Calculated properties

| crystal | system | theory | remark | calculated mean energy of the majority-spin Mn d level in the gap (above the valence band edge) [eV] | calculated bottom of the majority-spin Mn d level in the gap (above the valence band edge) [eV] | calculated top of the majority-spin Mn d level in the gap (above the valence band edge) [eV] | filling of the majority-spin Mn d level in the gap [%] | share on Mn of the majority-spin Mn d level in the gap [%] |
|---|---|---|---|---|---|---|---|---|
| substitutional Si_(1−x)Mn_x (Fd-3m, x = 3.12%, [Mn] = 1.5×10²¹ cm⁻³) | periodic neutral impurities, r2SCAN lattice of the undoped host, spin-orbit coupling neglected | r2SCAN | not checked against measurements; its carriers are neither clearly free nor bound; the valence band edge is ill-defined | 0.21 | -0.01 | 0.58 | 58 | 34 |
| ZnO (P63mc) with Mn on 6.25% of the Zn sites (2.6×10²¹ cm⁻³) | periodic array of neutral dopants, at the undoped r2SCAN lattice, no spin-orbit coupling | TASK on r2SCAN geometries | not checked against measurements; the valence band edge is ill-defined | 0.64 | 0.32 | 0.94 | 100 | 62 |